With DD-PBE0 on HSE06 geometries, we obtain for a Sb-vacancy complex in Ge (charge state -1, total spin S = 1, near-C₃ᵥ symmetry, experimental lattice constants) (remark: the ground state is unsure; probably depends on the cell's size) a total net spin on germanium atoms of 1.99 electrons and a total net spin on antimony atoms of 0.01 electrons.